Relaxed structures from a DFT study of Ge on In's site next to N on O's site in In2O3 (Ia-3)

They can include metastable forms, forms that only their symmetry keeps from distorting, and reference structures, such as a clean host or a free molecule. Many lattices were held, and may come from another functional. Learned potentials proposed many of the starting structures, and made any amorphous part.

A supercell with the defect (1 Ge, 31 In, 1 N and 47 O atoms, charge +3, net moment 1 μB), relaxed in r2SCAN:
80
Lattice="0 10.157 0 0 0 -10.157 -10.157 0 0" pbc="T T T"
In -0.041 0.018 -10.092
In -5.038 0.072 -10.136
In -2.532 2.231 -10.124
In -5.083 5.121 -10.14
In -0.02 5.052 -10.134
In -7.676 7.893 -10.041
O -6.525 1.346 -9.188
O -3.665 3.762 -9.188
O -8.76 6.372 -9.168
O -1.454 8.821 -9.209
O -6.076 8.773 -8.927
O -0.976 1.439 -8.799
O -9.18 3.615 -8.823
O -4.132 6.533 -8.836
O -3.747 0.997 -8.703
O -6.427 4.124 -8.746
O -1.364 6.048 -8.742
O -8.849 9.169 -8.721
In -5.09 2.567 -7.954
In -0.048 7.578 -7.942
In -7.292 0.004 -7.615
In -2.197 0.008 -7.619
In -7.964 5.058 -7.6
In -2.888 5.077 -7.62
In -0.01 2.551 -7.263
In -5.093 7.602 -7.299
O -3.726 9.148 -6.566
O -8.816 0.961 -6.456
O -1.336 4.116 -6.505
O -6.426 6.046 -6.51
O -6.054 1.411 -6.353
O -4.112 3.632 -6.418
O -9.178 6.525 -6.398
O -0.975 8.721 -6.421
O -3.664 6.404 -6.066
O -6.5 8.824 -6.064
O -1.412 1.329 -6.032
O -8.73 3.734 -6.027
In -4.966 10.147 -5.167
In -7.628 2.199 -5.103
In -2.521 2.891 -5.093
In -5.082 5.044 -5.12
In -10.152 5.084 -5.088
In -7.602 7.291 -5.073
In -2.527 7.917 -5.11
In -0.025 10.126 -5.106
O -3.657 1.362 -4.113
O -6.474 3.603 -4.065
O -1.419 6.399 -4.11
O -8.706 8.91 -3.965
O -6.038 6.437 -3.769
O -4.081 8.728 -3.788
O -0.917 3.617 -3.749
O -3.692 4.155 -3.678
O -8.799 6.082 -3.657
O -9.061 1.289 -3.617
O -1.318 9.178 -3.641
O -6.191 0.764 -3.37
In -0.022 7.576 -2.892
In -4.945 2.652 -2.821
In -2.879 0.013 -2.553
In -7.284 5.079 -2.55
In -2.155 5.077 -2.539
Ge -8.412 10.122 -2.492
N -6.547 10.09 -2.357
In -4.968 7.524 -2.31
In -0.024 2.555 -2.174
O -1.327 0.956 -1.419
O -8.804 4.074 -1.422
O -3.708 6.032 -1.426
O -9.071 8.807 -1.382
O -4.075 1.458 -1.319
O -6.036 3.742 -1.335
O -0.938 6.536 -1.317
O -8.733 1.223 -1.052
O -6.494 6.63 -1.051
O -1.424 3.746 -0.97
O -3.795 8.822 -1.013
In -7.61 2.883 -0.017
In -2.564 7.287 -0.003

A supercell with the defect (1 Ge, 31 In, 1 N and 47 O atoms, charge +3, net moment 1 μB), relaxed in HSE06:
80
Lattice="0 10.157 0 0 0 -10.157 -10.157 0 0" pbc="T T T"
In -0.048 0.023 -10.091
In -5.03 0.08 -10.123
In -2.534 2.237 -10.125
In -5.076 5.117 -10.138
In -0.018 5.055 -10.134
In -7.679 7.891 -10.041
O -6.525 1.349 -9.183
O -3.662 3.765 -9.177
O -8.762 6.375 -9.162
O -1.457 8.825 -9.204
O -6.087 8.781 -8.932
O -0.985 1.441 -8.8
O -9.174 3.619 -8.824
O -4.127 6.535 -8.84
O -3.748 1.009 -8.697
O -6.423 4.119 -8.747
O -1.361 6.055 -8.743
O -8.854 9.166 -8.725
In -5.091 2.569 -7.947
In -0.047 7.58 -7.939
In -7.297 0.003 -7.615
In -2.201 0.009 -7.618
In -7.959 5.059 -7.603
In -2.881 5.077 -7.619
In -0.01 2.552 -7.269
In -5.091 7.601 -7.303
O -3.729 9.145 -6.565
O -8.82 0.966 -6.453
O -1.334 4.107 -6.503
O -6.421 6.047 -6.511
O -4.105 3.63 -6.415
O -9.171 6.523 -6.399
O -0.983 8.719 -6.421
O -6.061 1.401 -6.35
O -3.66 6.402 -6.074
O -6.5 8.818 -6.073
O -1.409 1.327 -6.039
O -8.73 3.735 -6.038
In -4.966 10.137 -5.166
In -7.631 2.204 -5.11
In -2.518 2.884 -5.091
In -5.076 5.042 -5.121
In -10.15 5.082 -5.091
In -7.598 7.286 -5.074
In -2.526 7.913 -5.11
In -0.03 10.122 -5.108
O -3.658 1.355 -4.107
O -6.468 3.594 -4.066
O -1.414 6.396 -4.109
O -8.717 8.908 -3.964
O -6.039 6.427 -3.767
O -4.076 8.719 -3.786
O -0.916 3.614 -3.749
O -3.688 4.145 -3.678
O -8.796 6.082 -3.661
O -9.066 1.282 -3.615
O -1.321 9.171 -3.641
O -6.193 0.763 -3.368
In -0.022 7.574 -2.896
In -4.944 2.651 -2.82
In -2.881 0.012 -2.552
In -7.284 5.077 -2.552
In -2.152 5.076 -2.542
Ge -8.422 10.127 -2.494
N -6.563 10.111 -2.368
In -4.96 7.51 -2.309
In -0.026 2.556 -2.17
O -1.334 0.963 -1.417
O -8.802 4.072 -1.419
O -3.701 6.035 -1.424
O -9.071 8.819 -1.387
O -4.073 1.464 -1.315
O -6.037 3.752 -1.337
O -0.94 6.538 -1.321
O -8.75 1.228 -1.054
O -6.49 6.636 -1.051
O -1.421 3.75 -0.974
O -3.804 8.827 -1.016
In -7.608 2.885 -0.017
In -2.561 7.29 -0.003

A supercell with the defect (1 Ge, 31 In, 1 N and 47 O atoms, charge +3, net moment 1 μB), relaxed in PBEsol:
80
Lattice="0 10.157 0 0 0 -10.157 -10.157 0 0" pbc="T T T"
In -0.045 0.015 -10.092
In -2.535 2.228 -10.124
In -0.023 5.05 -10.133
In -5.085 5.121 -10.14
In -7.678 7.89 -10.037
O -6.531 1.35 -9.181
O -3.67 3.761 -9.186
O -8.769 6.371 -9.162
O -1.454 8.819 -9.205
O -6.082 8.778 -8.927
O -0.984 1.438 -8.799
O -9.18 3.617 -8.82
O -4.131 6.532 -8.837
O -3.758 0.995 -8.715
O -6.429 4.122 -8.747
O -1.368 6.049 -8.747
O -8.853 9.166 -8.719
In -5.091 2.565 -7.957
In -0.052 7.578 -7.942
In -7.294 0.002 -7.614
In -2.203 0.01 -7.624
In -7.966 5.058 -7.6
In -2.89 5.077 -7.622
In -0.012 2.551 -7.263
In -5.096 7.604 -7.304
O -3.726 9.144 -6.567
O -8.818 0.963 -6.456
O -1.337 4.114 -6.504
O -6.427 6.049 -6.507
O -6.058 1.406 -6.35
O -4.11 3.632 -6.42
O -9.175 6.523 -6.399
O -0.981 8.724 -6.423
O -3.668 6.407 -6.072
O -6.496 8.823 -6.065
O -1.409 1.328 -6.035
O -8.733 3.734 -6.03
In -4.962 10.146 -5.173
In -7.631 2.201 -5.106
In -2.518 2.891 -5.095
In -5.081 5.045 -5.122
In -10.153 5.084 -5.09
In -7.601 7.288 -5.072
In -2.527 7.917 -5.111
In -0.024 10.124 -5.105
O -3.66 1.364 -4.116
O -6.467 3.597 -4.065
O -1.417 6.399 -4.111
O -8.707 8.904 -3.967
O -6.041 6.433 -3.764
O -4.079 8.731 -3.788
O -0.917 3.617 -3.748
O -3.687 4.159 -3.686
O -8.799 6.078 -3.661
O -9.049 1.288 -3.617
O -1.319 9.174 -3.643
O -6.155 0.747 -3.321
In -0.022 7.574 -2.894
In -4.935 2.66 -2.823
In -2.88 0.013 -2.555
In -7.285 5.077 -2.549
In -2.152 5.078 -2.538
Ge -8.401 10.115 -2.483
In -4.973 7.528 -2.304
N -6.534 10.097 -2.316
In -0.024 2.55 -2.172
O -1.328 0.956 -1.418
O -8.806 4.072 -1.418
O -3.711 6.034 -1.427
O -9.077 8.798 -1.375
O -4.065 1.464 -1.327
O -6.04 3.741 -1.337
O -0.943 6.532 -1.32
O -8.742 1.225 -1.043
O -1.425 3.743 -0.973
O -6.494 6.623 -1.047
O -3.794 8.825 -1.015
In -5.063 0.08 -0.004
In -7.613 2.885 -0.016
In -2.566 7.289 -0.007

A supercell with the defect (1 Ge, 31 In, 1 N and 47 O atoms, charge +3, net moment 1 μB), relaxed in RPBE:
80
Lattice="0 10.157 0 0 0 -10.157 -10.157 0 0" pbc="T T T"
In -0.04 0.015 -10.092
In -2.536 2.226 -10.121
In -0.028 5.044 -10.132
In -5.092 5.129 -10.146
In -7.679 7.894 -10.041
O -6.544 1.342 -9.186
O -3.665 3.769 -9.196
O -8.759 6.363 -9.171
O -1.465 8.826 -9.212
O -6.076 8.767 -8.933
O -0.977 1.449 -8.803
O -9.184 3.602 -8.826
O -4.138 6.545 -8.845
O -3.765 0.99 -8.703
O -6.427 4.128 -8.742
O -1.367 6.045 -8.74
O -8.858 9.17 -8.707
In -5.095 2.567 -7.961
In -0.054 7.577 -7.946
In -7.294 0.003 -7.613
In -2.199 0.012 -7.623
In -7.969 5.057 -7.601
In -2.897 5.078 -7.625
In -0.011 2.55 -7.258
In -5.1 7.607 -7.303
O -3.731 9.148 -6.58
O -8.823 0.96 -6.462
O -1.332 4.123 -6.518
O -6.426 6.048 -6.52
O -4.115 3.621 -6.417
O -9.18 6.537 -6.394
O -0.973 8.717 -6.416
O -6.054 1.423 -6.345
O -3.662 6.402 -6.068
O -6.506 8.835 -6.058
O -1.419 1.323 -6.025
O -8.721 3.74 -6.022
In -4.96 10.154 -5.175
In -7.632 2.197 -5.099
In -2.518 2.897 -5.097
In -5.087 5.046 -5.124
In -10.154 5.086 -5.09
In -7.603 7.292 -5.072
In -2.526 7.918 -5.113
In -0.019 10.123 -5.098
O -3.652 1.365 -4.116
O -6.475 3.602 -4.063
O -1.427 6.396 -4.114
O -8.682 8.908 -3.969
O -0.909 3.603 -3.759
O -6.041 6.448 -3.772
O -4.079 8.727 -3.796
O -3.692 4.169 -3.681
O -8.806 6.072 -3.651
O -9.038 1.293 -3.612
O -1.308 9.179 -3.629
O -6.16 0.727 -3.311
In -0.021 7.574 -2.891
In -4.936 2.66 -2.823
In -2.878 0.014 -2.554
In -7.285 5.078 -2.55
In -2.153 5.08 -2.538
Ge -8.384 10.107 -2.478
In -4.991 7.551 -2.304
N -6.514 10.043 -2.303
In -0.021 2.546 -2.176
O -1.317 0.95 -1.428
O -8.814 4.076 -1.43
O -3.723 6.036 -1.443
O -9.079 8.784 -1.372
O -4.07 1.471 -1.319
O -6.039 3.728 -1.332
O -0.938 6.542 -1.31
O -6.508 6.621 -1.053
O -8.712 1.214 -1.037
O -1.437 3.744 -0.974
O -3.785 8.832 -1.011
In -5.068 0.076 -0.005
In -7.614 2.884 -0.019
In -2.569 7.29 -0.012
